Simulation summary

PBE0-D3(BJ)//ωB97X-D3(BJ) predicts that the Cl⁻ + MoF2Cl2⁺ ion-pair channel of gas-phase MoF2Cl3 under electron impact (remark: not checked against measurements) has a 0 K thermochemical threshold energy of 7.83 eV. r²SCAN-D4//ωB97X-D3(BJ) predicts that the gas-phase dissociative ionization e⁻ + CF3CHFCHF2 → CHF2CFCF3 + H⁺ + 2 e⁻ (parent molecule: 1,1,1,2,3,3-hexafluoropropane) has a 0 K thermochemical threshold energy of 17.66 eV.